Simulation summary

When a bromine substitutional on sulfur (BrS) in CdI2-type silicon(IV) sulfide (substitution level 1/36) is calculated with rVV10, the calculated maximum gap around the Fermi energy is 1.244 eV and the calculated HOMO-LUMO gap is 0.000 eV.